Calculated properties

r²SCAN+rVV10 gives substitutional defect Rh_Pt in an unsupported 1T-PtSe2 sheet one monolayer thick (remark: such values missed their lab check) a trap level E_t − E_v (+/0) of -0.25 eV, a trap depth E_c − E_t (+/0) of 1.82 eV, a vacuum-referenced (+1/0) charge transition level of -6.20 eV, a trap level E_t − E_v (0/-) of 0.52 eV, a trap depth E_c − E_t (0/-) of 1.05 eV and a vacuum-referenced (0/-1) charge transition level of -5.43 eV.